Compound, Space group, Functional, Total (electronic + ionic) dielectric constant
orthorhombic O1 S1 Si1, I212121, DFT-r2SCAN, 5.7